When InAlNSb (P3m1) (-2% uniaxial strain along [0001]) is calculated with PET-OMat-S (machine-learned potential), the lowest optical phonon at the zone centre (negative if imaginary) is 59.47 cm⁻¹.

We ran PET-MAD-S 1.6 (machine-learned potential) on InGaAl8P10 (Cm) and found that its lowest optical phonon at the zone centre (negative if imaginary) is 64.88 cm⁻¹.

We ran PET-OMAD-S+D3(BJ) (machine-learned potential) on Sn3SSe5 (R3) and found that its lowest optical phonon at the zone centre (negative if imaginary) is 65.17 cm⁻¹.

We ran PET-OMat-S (machine-learned potential) on divanadium carbide (V2C) (No. 227) and found that its lowest optical phonon at the zone centre (negative if imaginary) is 187.1 cm⁻¹.

When a sheet of BiInBr6 (+4.8% biaxial strain in its plane) is calculated with DFT (PBEsol), the lowest optical phonon at the zone centre (negative if imaginary) is 29.18 cm⁻¹.

We ran PET-OMat-S (machine-learned potential) on Sn2Ge2Se3Te3 (No. 8) and found that its lowest optical phonon at the zone centre (negative if imaginary) is 29.63 cm⁻¹.

We ran CHGNet 0.3.0 (machine-learned potential) on AsNbO4 (No. 63) and found that its lowest optical phonon at the zone centre (negative if imaginary) is -172.9 cm⁻¹.

When SnGeO4 (No. 14) (under biaxial strain of -0.8% in the (001) plane) is calculated with PET-MAD-S 1.6 (machine-learned potential), the lowest optical phonon at the zone centre (negative if imaginary) is 64.49 cm⁻¹.

When a sheet of HfSSe is calculated with DFT (PBEsol), the lowest optical phonon at the zone centre (negative if imaginary) is 110.2 cm⁻¹.

When Hf3CN (No. 160) is calculated with PET-OMAD-S (machine-learned potential), the lowest optical phonon at the zone centre (negative if imaginary) is 86.70 cm⁻¹.

When L21 TiAlRu2 is calculated with DFT (LDA), the lowest optical phonon at the zone centre (negative if imaginary) is 195.2 cm⁻¹.

We ran DFT (PBEsol) on Al2PAs (No. 160) (under biaxial strain of +0.75% in the (11-20) plane) and found that its lowest optical phonon at the zone centre (negative if imaginary) is 86.78 cm⁻¹.

When CdCuO2 (No. 115) is calculated with DFT (LDA), the lowest optical phonon at the zone centre (negative if imaginary) is 144.1 cm⁻¹.

We ran DFT (PBE) on NbFeSb (F-43m) and found that its lowest optical phonon at the zone centre (negative if imaginary) is 202.0 cm⁻¹.

When bismuth arsenate (BiAsO4) (No. 115) is calculated with PET-OMAD-S (machine-learned potential), the lowest optical phonon at the zone centre (negative if imaginary) is -151.7 cm⁻¹.

We ran PET-OMAD-S (machine-learned potential) on hcp cadmium (No. 194) and found that its lowest optical phonon at the zone centre (negative if imaginary) is 31.75 cm⁻¹.

When cubic perovskite SrNbO3 (No. 221) (uniaxial strain ε = -0.5% along [110]) is calculated with DFT (LDA), the lowest optical phonon at the zone centre (negative if imaginary) is 101.5 cm⁻¹.

When Ga3Al3As5Sb (No. 156) (+2% (0001) biaxial strain, out-of-plane dimension fixed) is calculated with DFT (r2SCAN), the lowest optical phonon at the zone centre (negative if imaginary) is 39.30 cm⁻¹.

When LiRuPb2 (No. 225) is calculated with SevenNet-l3i5 (machine-learned potential), the lowest optical phonon at the zone centre (negative if imaginary) is -39.33 cm⁻¹.

When Tl2HgBiF6 (No. 225) is calculated with PET-MAD-S 1.6 (machine-learned potential), the lowest optical phonon at the zone centre (negative if imaginary) is -103.3 cm⁻¹.

We ran PET-OMat-S (machine-learned potential) on Ir3ZnN (No. 221) and found that its lowest optical phonon at the zone centre (negative if imaginary) is -113.3 cm⁻¹.

When W2S3Te (No. 44) is calculated with PET-OMat-S+D3(BJ) (machine-learned potential), the lowest optical phonon at the zone centre (negative if imaginary) is 20.62 cm⁻¹.

When FeNiBi2 (No. 65) is calculated with MACE-MPA-0 (machine-learned potential), the lowest optical phonon at the zone centre (negative if imaginary) is 27.37 cm⁻¹.

When antifluorite lithium selenide is calculated with DFT (PBE), the lowest optical phonon at the zone centre (negative if imaginary) is 268.7 cm⁻¹, the mean electronic relative permittivity is 4.335, the long-wavelength refractive index (mean over directions) is 2.082 and the birefringence (extraordinary less ordinary index) is 0.000.